First-principles data

At the transition-state theory on rev-vdW-DF2//r²SCAN+rVV10 level, the reaction Mo(CO)6 → Mo(CO)5* + CO* at a full inhibitor layer of 1,3-dimethylimidazol-2-ylidene (bound by IMe → C5H7N2* + ½ H2; 2.6 per nm²), less one molecule per cell, on clean Mo(110) (1.54 nm² cell, gas at 10 Pa) (remark: not checked against measurements; from a constrained structure, not a true saddle; with estimated vibrations) shows a log10 k<sub>r</sub> (reverse reaction, k<sub>r</sub> in s⁻¹) at 250 °C of 9.5 and a log10 of the fraction of impinging molecules that react at 250 °C of 0.0.
According to transition-state theory on optB88-vdW//r²SCAN+rVV10, the reaction HfCp(NMe2)3 → C11H22HfN3* + H* (by C-H scission; HfCp(NMe2)3 = (cyclopentadienyl)tris(dimethylamido)hafnium) at a full inhibitor layer of methanethiol (bound by MeSH → CH3S* + ½ H2; 8.1 per nm²) on bare W(110) (1.48 nm² cell, gas at 10 Pa) (remark: not checked against measurements; a product has no bond to the surface, and might desorb; with estimated vibrations) has a log10 k<sub>r</sub> (reverse reaction, k<sub>r</sub> in s⁻¹) at 250 °C of -4.3.
At the transition-state theory on optB88-vdW//r²SCAN+rVV10 level, the reaction MoCl5 → MoCl4* + Cl* at a full inhibitor layer of (dimethylamino)trimethylsilane (bound by SiMe3(NMe2) → SiC3H9* + C2H6N*; 1.3 per nm²) on clean TiSi<sub>2</sub>(001) with the C54 structure (1.57 nm² cell, gas at 10 Pa) (remark: not checked against measurements; from a constrained structure, not a true saddle; other bonds change too; the slab has a lower form; with estimated vibrations) shows a log10 k<sub>r</sub> (reverse reaction, k<sub>r</sub> in s⁻¹) at 400 °C of 4.0.
At the transition-state theory on optB88-vdW//r²SCAN+rVV10 level, the reaction O-H* + TiCl4 → O-TiCl3* + HCl on amorphous HfO<sub>2</sub> with 6.7×10¹⁴ OH/cm² (1.19 nm² cell, gas at 10 Pa) (remark: r2SCAN+rVV10 missed its lab check on sticking probabilities; one patch of a glass that a learned potential made) shows a log10 k<sub>r</sub> (reverse reaction, k<sub>r</sub> in s⁻¹) at 250 °C of 7.8 and a log10 of the fraction of impinging molecules that react at 250 °C of 0.0.
At the transition-state theory on r²SCAN+rVV10 level, the reaction RuO4 → RuO3* + O* at a full inhibitor layer of aniline (bound by aniline → C6H6N* + ½ H2; 5.4 per nm²), less one molecule per cell, on clean Cu(111) (1.48 nm² cell, gas at 10 Pa) (remark: not checked against measurements; from a constrained structure, not a true saddle; the rate leaves out the wait in a deeper state, so may be far too fast; the top may be a constrained point on the way into the layer; with estimated vibrations) shows a log10 k<sub>r</sub> (reverse reaction, k<sub>r</sub> in s⁻¹) at 250 °C of -12.0 and a log10 of the fraction of impinging molecules that react at 250 °C of -6.5.
According to transition-state theory on optB88-vdW//r²SCAN+rVV10, the reaction [C6H6N]* + Ru(PhEt)(Et-chd) → [C6H6N]Ru(PhEt)* + Et-chd (Ru(PhEt)(Et-chd) = (1-ethyl-1,4-cyclohexadiene)(ethylbenzene)ruthenium) at a full inhibitor layer of aniline (bound by aniline → C6H6N* + ½ H2; 4.5 per nm²), less one molecule per cell, on clean (100) surface of TiN (1.78 nm² cell, gas at 10 Pa) (remark: not checked against measurements; from a constrained structure, not a true saddle; with estimated vibrations) has a log10 k<sub>r</sub> (reverse reaction, k<sub>r</sub> in s⁻¹) at 250 °C of 2.8 and a log10 of the fraction of impinging molecules that react at 250 °C of -18.8.
At the transition-state theory on r²SCAN+rVV10 level, the reaction OctPO3H2 → C8H18O3P* + H* (by O-H scission; OctPO3H2 = octylphosphonic acid) on amorphous Al<sub>2</sub>O<sub>3</sub> with 7.2×10¹⁴ OH/cm² (2.22 nm² cell, gas at 10 Pa) (remark: this method missed its lab check on sticking probabilities; one patch of a glass that a learned potential made; other bonds change too; the slab has a lower form) shows a log10 k<sub>r</sub> (reverse reaction, k<sub>r</sub> in s⁻¹) at 250 °C of 8.5.
According to transition-state theory on r²SCAN+rVV10, the reaction O-H* + Ru(EtCp)2 → O-Ru(EtCp)* + EtCpH (Ru(EtCp)2 = bis(ethylcyclopentadienyl)ruthenium) at a full inhibitor layer of (dimethylamino)trimethylsilane (bound by SiMe3(NMe2) + H* → SiC3H9* + C2H7N; 3.9 per nm²), less one molecule per cell, on amorphous Ta2O5 with 4.7 OH per nm² (1.27 nm² cell, gas at 10 Pa) (remark: not checked against measurements; one patch of a glass that a learned potential made; the slab has a lower form; with estimated vibrations) has a log10 k<sub>r</sub> (reverse reaction, k<sub>r</sub> in s⁻¹) at 250 °C of 6.6, an Arrhenius activation energy of the gaseous product's desorption step, 250 °C of 0.71 eV, a log10 of the attempt frequency for desorption of the volatile product in s⁻¹ at 250 °C of 19.6, a 250 °C desorption rate constant of the gaseous product, as log10(k/s⁻¹) of 12.8 and a log10 of the fraction of impinging molecules that react at 250 °C of -24.8.
At the transition-state theory on HSE06-D3(BJ)//r²SCAN+rVV10 level, the reaction O-H* + MoCl5 → O-MoCl4* + HCl on amorphous TiO<sub>2</sub> with 4.1×10¹⁴ OH/cm² (1.46 nm² cell, gas at 10 Pa) (remark: r2SCAN+rVV10 missed its lab check on sticking probabilities; one patch of a glass that a learned potential made; with estimated vibrations) shows a log10 k<sub>r</sub> (reverse reaction, k<sub>r</sub> in s⁻¹) at 250 °C of 3.8 and a log10 of the fraction of impinging molecules that react at 250 °C of 0.0.
According to transition-state theory on optB88-vdW//r²SCAN+rVV10, the reaction AlMe3 → AlMe2* + Me* (AlMe3 = trimethylaluminium) at a full inhibitor layer of aniline (bound by aniline → C6H6N* + ½ H2; 1.9 per nm²), less one molecule per cell, on bare Ru(0001) (1.57 nm² cell, gas at 10 Pa) (remark: not checked against measurements; other bonds change too; with estimated vibrations) has a log10 k<sub>r</sub> (reverse reaction, k<sub>r</sub> in s⁻¹) at 250 °C of 10.7 and a log10 of the fraction of impinging molecules that react at 250 °C of 0.0.
At the transition-state theory on ωB97M-V//r²SCAN+rVV10 level, the reaction N-H* + SiH(NMe2)3 → N-SiH(NMe2)2* + HNMe2 (SiH(NMe2)3 = tris(dimethylamino)silane) on non-crystalline Si<sub>3</sub>N<sub>4</sub> with 4.3 surface NH<sub>2</sub> and 4.3 surface NH per square nanometer (1.16 nm² cell, gas at 10 Pa) (remark: r2SCAN+rVV10 missed its lab check on sticking probabilities; its edge-sharing tetrahedra may be unusually reactive; one patch of a glass that a learned potential made; the slab has a lower form) shows a log10 k<sub>r</sub> (reverse reaction, k<sub>r</sub> in s⁻¹) at 250 °C of -2.3 and a log10 of the fraction of impinging molecules that react at 250 °C of -11.7.
According to transition-state theory on r²SCAN+rVV10, the reaction RuCp2 → Ru(C5H5)* + C5H5* (RuCp2 = bis(cyclopentadienyl)ruthenium) on clean Pt(111) (1.07 nm² cell, gas at 10 Pa) (remark: this method missed its lab check on sticking probabilities; a higher saddle may lie on the way; its electronic state is in doubt) has a log10 k<sub>r</sub> (reverse reaction, k<sub>r</sub> in s⁻¹) at 250 °C of 6.1 and a log10 of the fraction of impinging molecules that react at 250 °C of 0.0.
At the transition-state theory on r²SCAN+rVV10 level, the reaction O-H* + MoO2Br2 → O-MoO2Br* + HBr on hydroxylated monoclinic ZrO2(-111), with 4.5 bridging OH per nm² (1.33 nm² cell, gas at 10 Pa) (remark: this method missed its lab check on sticking probabilities; with estimated vibrations) shows a log10 k<sub>r</sub> (reverse reaction, k<sub>r</sub> in s⁻¹) at 250 °C of 10.7 and a log10 of the fraction of impinging molecules that react at 250 °C of 0.0.
At the transition-state theory on r²SCAN+rVV10 level, the reaction O-H* + SiH3Cl → O-SiH3* + HCl on amorphous SiO<sub>2</sub> with 4.1×10¹⁴ OH/cm² (1.45 nm² cell, gas at 10 Pa) (remark: this method missed its lab check on sticking probabilities; one patch of a glass that a learned potential made; the reference surface relaxed to a lower form; the slab has a lower form) shows a log10 k<sub>r</sub> (reverse reaction, k<sub>r</sub> in s⁻¹) at 250 °C of 2.0 and a log10 of the fraction of impinging molecules that react at 250 °C of -8.9.
According to transition-state theory on optB88-vdW//r²SCAN+rVV10, the reaction [C5H7O2]* + HfCl4 → Cl* + [C5H7O2]HfCl3* at a full inhibitor layer of acetylacetone (enol) (bound by Hacac + OH* → C5H7O2* + H2O; 2.8 per nm²) on wurtzite CoO(0001) with 5.7 bridging OH per nm² (a model of native cobalt oxide) (1.40 nm² cell, gas at 10 Pa) (remark: not checked against measurements; from a constrained structure, not a true saddle; other bonds change too; this method nearly closes the oxide's gap; with estimated vibrations) has a log10 k<sub>r</sub> (reverse reaction, k<sub>r</sub> in s⁻¹) at 250 °C of 1.3.